First-principles data

Ti2Se3S (R-3m), (01-12) surface by r²SCAN (remark: on the TiSeS side of (01−12), with the saddle 0.01 eV below the gas) → dissociative adsorption barrier of gas-phase H₂O (r2SCAN) 0.00 eV
PtLuB₃ (#63), (131)-oriented surface by r²SCAN (remark: on (131), with the saddle 0.84 eV below the gas) → dissociative adsorption barrier of gas-phase H₂O (r2SCAN) 0.00 eV
Au₂NbTi₂B₄ (#147), (0001)-oriented surface by r²SCAN (remark: on (0001), next to Au) → dissociative adsorption barrier of gas-phase H₂O (r2SCAN) 1.28 eV, r²SCAN barrier height ΔE‡ for dissociating adsorbed H₂O 1.56 eV, transition-state energy ETS for dissociative adsorption of H₂O (r²SCAN) 1.28 eV
Hf₅BN₄ (#87), (001)-oriented surface by r²SCAN (remark: on (001), with the saddle 0.62 eV below the gas) → dissociative adsorption barrier of gas-phase H₂O (r2SCAN) 0.00 eV
Mo₁₄Ti₂NiS₃₁ (#1), (001)-oriented surface by r²SCAN (remark: on the NiS15 side of (001), O next to Ni, H to S) → dissociative adsorption barrier of gas-phase H₂O (r2SCAN) 0.26 eV, r²SCAN barrier height ΔE‡ for dissociating adsorbed H₂O 1.29 eV, transition-state energy ETS for dissociative adsorption of H₂O (r²SCAN) 0.26 eV, E_ads(dissociated H₂O, adjacent fragments, r2SCAN) 0.19 eV
Ti2TaAu2B4 (P21/m), (001) surface by r²SCAN (remark: on (001), next to Au) → dissociative adsorption barrier of gas-phase H₂O (r2SCAN) 1.09 eV, r²SCAN barrier height ΔE‡ for dissociating adsorbed H₂O 1.40 eV, transition-state energy ETS for dissociative adsorption of H₂O (r²SCAN) 1.09 eV, E_ads(dissociated H₂O, adjacent fragments, r2SCAN) 0.37 eV
Ti₂₄Au₉N₁₆ (#8), (001)-oriented surface by r²SCAN (remark: on (001), next to Au) → dissociative adsorption barrier of gas-phase H₂O (r2SCAN) 1.32 eV, r²SCAN barrier height ΔE‡ for dissociating adsorbed H₂O 1.60 eV, transition-state energy ETS for dissociative adsorption of H₂O (r²SCAN) 1.32 eV, E_ads(dissociated H₂O, adjacent fragments, r2SCAN) 1.09 eV
LaY2In3O9 (P63cm), (11-20) surface by r²SCAN (remark: on (11−20), with the saddle 0.71 eV below the gas) → dissociative adsorption barrier of gas-phase H₂O (r2SCAN) 0.00 eV
SnZr₂C MAX phase, (0001)-oriented surface by the study of a molecule's splitting in DFT (r²SCAN, on a path from the gas that only a learned potential relaxed) (remark: on the Zr side of (0001)) → dissociative adsorption barrier of gas-phase H₂O (r2SCAN) 0.00 eV
Fe3Ni18Al2B6 (R-3m), (0001) surface by r²SCAN (remark: on (0001), next to Ni) → dissociative adsorption barrier of gas-phase H₂O (r2SCAN) 0.24 eV, r²SCAN barrier height ΔE‡ for dissociating adsorbed H₂O 0.88 eV, transition-state energy ETS for dissociative adsorption of H₂O (r²SCAN) 0.24 eV, E_ads(dissociated H₂O, adjacent fragments, r2SCAN) -0.55 eV
VTaBC (#63), (010)-oriented surface by r²SCAN (remark: on (010), with the saddle 0.16 eV below the gas) → dissociative adsorption barrier of gas-phase H₂O (r2SCAN) 0.00 eV
MoTi₇N₈ (#225), (100)-oriented surface by r²SCAN (remark: on the Ti3MoN4 side of (100), with the saddle 0.36 eV below the gas) → dissociative adsorption barrier of gas-phase H₂O (r2SCAN) 0.00 eV
AuPd₅Ac₂ (#123), (112)-oriented surface by r²SCAN (remark: on (112), with the saddle 0.45 eV below the gas) → dissociative adsorption barrier of gas-phase H₂O (r2SCAN) 0.00 eV
TaNb2AuC2S (R3m), (0001) surface by r²SCAN (remark: on the Au side of (0001), next to Au) → dissociative adsorption barrier of gas-phase H₂O (r2SCAN) 1.42 eV, r²SCAN barrier height ΔE‡ for dissociating adsorbed H₂O 1.68 eV, transition-state energy ETS for dissociative adsorption of H₂O (r²SCAN) 1.42 eV, E_ads(dissociated H₂O, adjacent fragments, r2SCAN) 0.95 eV
Pt₇Ni₃Co₅ (#65), (010)-oriented surface by r²SCAN (remark: on (010), next to Pt) → dissociative adsorption barrier of gas-phase H₂O (r2SCAN) 0.94 eV, r²SCAN barrier height ΔE‡ for dissociating adsorbed H₂O 1.23 eV, transition-state energy ETS for dissociative adsorption of H₂O (r²SCAN) 0.94 eV, E_ads(dissociated H₂O, adjacent fragments, r2SCAN) 0.36 eV
Hf₃Si₂N₆ (#166), (0001)-oriented surface by r²SCAN (remark: on (0001)) → dissociative adsorption barrier of gas-phase H₂O (r2SCAN) 0.00 eV
Ta2AlC MAX phase (P63/mmc), (0001) surface by r²SCAN (remark: on the Al side of (0001), with the saddle 0.54 eV below the gas) → dissociative adsorption barrier of gas-phase H₂O (r2SCAN) 0.00 eV
AuRuTa₂ (#123), (001)-oriented surface by r²SCAN (remark: on the Ta side of (001), with the saddle 1.02 eV below the gas) → dissociative adsorption barrier of gas-phase H₂O (r2SCAN) 0.00 eV
ordered TiGe₀.₅Si₁.₅ (#51), (001)-oriented surface by r²SCAN (remark: on (001), O next to Ge, H to Ge and Ti) → dissociative adsorption barrier of gas-phase H₂O (r2SCAN) 0.87 eV, r²SCAN barrier height ΔE‡ for dissociating adsorbed H₂O 1.12 eV, transition-state energy ETS for dissociative adsorption of H₂O (r²SCAN) 0.87 eV
Ir₂CoMo (#63), (001)-oriented surface by r²SCAN (remark: on (001), with the saddle 0.26 eV below the gas) → dissociative adsorption barrier of gas-phase H₂O (r2SCAN) 0.00 eV
Zn₃Pt₁₂Ca (#229), (111)-oriented surface by r²SCAN (remark: on (111), with the saddle 0.17 eV below the gas) → dissociative adsorption barrier of gas-phase H₂O (r2SCAN) 0.00 eV
Tl₁₃Sb₅O₂ (#2), (001)-oriented surface by r²SCAN (remark: on the second side of (001), with the saddle 0.26 eV below the gas) → dissociative adsorption barrier of gas-phase H₂O (r2SCAN) 0.00 eV
Pt7Al (P4/mbm), (102) surface by r²SCAN (remark: on (102), with the saddle 0.30 eV below the gas) → dissociative adsorption barrier of gas-phase H₂O (r2SCAN) 0.00 eV
Ru₇W (#187), (0001)-oriented surface by r²SCAN (remark: on the WRu3 side of (0001), with the saddle 0.13 eV below the gas) → dissociative adsorption barrier of gas-phase H₂O (r2SCAN) 0.00 eV
AlPt₉Co₄Fe₂ (#123), (114)-oriented surface by r²SCAN (remark: on (114), with the saddle 0.15 eV below the gas) → dissociative adsorption barrier of gas-phase H₂O (r2SCAN) 0.00 eV
Hg₆Zr₁₃N₈ (#164), (0001)-oriented surface by r²SCAN (remark: on (0001), nearest to Hg) → dissociative adsorption barrier of gas-phase H₂O (r2SCAN) 1.07 eV, r²SCAN barrier height ΔE‡ for dissociating adsorbed H₂O 1.34 eV, transition-state energy ETS for dissociative adsorption of H₂O (r²SCAN) 1.07 eV